Simulation summary

We ran HSE06 on Bi substituting for Te (Bi$_{Te}$) in RhGeTe in Pbca (1 in 8) (remark: doubtful: it includes the strain energy of another functional's geometry) and found that its substitutional energy is 1.21 eV.

When a neutral Mg-on-Bi antisite (Mg$_{Bi}$) in Mg$_2$BiN in R$\bar{3}$m (28-atom cell) is calculated with r2SCAN, the average outward breathing displacement of the defect's nearest neighbours is -0.037 Å and the largest displacement of a host atom is 0.100 Å.

We ran r2SCAN on Sb substituting for Si (Sb$_{Si}$) in CdSiN$_2$ in I$\bar{4}$2d (1 in 8) and found that its substitutional energy is 5.82 eV.

We ran SevenNet-l3i5 (machine-learned potential) on Ru$_2$CoNiAl$_4$ in I4/mmm and found that its bulk modulus is 190 GPa.

We ran HISS on the (1 1 0) surface of Sc$_4$ZrCu$_5$ in P4/mmm (9.0 Å film) (remark: doubtful: it includes the strain energy of another functional's geometry) and found that its E$_{surf}$ is 1.44 J m⁻².

We ran r2SCAN on IrBiP in P21/c and found that its computed E$_g$^dir is 0.397 eV.

We ran PBEsol on vanadium substituting for Nb in Cs$_2$NaNbOF$_5$ in I4mm (1 in 4) and found that its substitutional energy is -1.11 eV.

When the (1 0 1) surface of TaAl$_6$ in I4/mmm (8.4 Å film) is calculated with LDA, the electronic density of states near the Fermi level (within about 0.2 eV) is 0.598 states/eV per atom.